Calculated properties

At the PBE level, Co2 Ga2 La3 [Pbcm, #57] shows a magnetic moment of 0.00 μ_B/atom.
At the PBE level, Fe2 Ni3 Pt3 [P4mm, #99] (ε_biax = -2% in the (001) plane) shows a magnetic moment of 1.16 μ_B/atom.
At the PBE level, Mg1 O4 V2 [Imma, #74] shows a magnetic moment of 0.57 μ_B/atom.
At the LDA level, B1 ferrous oxide (ε_biax = -1% in the (001) plane) shows a magnetic moment of 1.85 μ_B/atom.
At the r2SCAN+rVV10 level, Fe3 Ge2 Mn3 [R-3m, #166] shows a magnetic moment of 1.83 μ_B/atom.
According to r2SCAN, Cu1 Mg14 Mn1 O16 [P4/mmm, #123] (remark: doubtful) has a magnetic moment of 0.16 μ_B/atom.
At the PBEsol level, Al1 Li2 Ni1 O4 [C2/m, #12] (ε_biax = +0.75% in the (001) plane) shows a magnetic moment of 0.12 μ_B/atom.
According to PBE+U, K5 Mn1 O4 [Pmn21, #31] has a magnetic moment of 0.40 μ_B/atom.
According to PBE, Mn3Co [P4/mmm] (remark: doubtful) has a magnetic moment of 1.45 μ_B/atom.
According to PBE+U, GdCuW2O8 [P-1] has a magnetic moment of 0.58 μ_B/atom.
According to PBE, KVSe2 [R3m] has a magnetic moment of 0.50 μ_B/atom.
At the PBE level, O2 Pb1 Se1 V1 [P4/mmm, #123] (lattice parameters set to PbZrO2Se values) shows a magnetic moment of 0.20 μ_B/atom.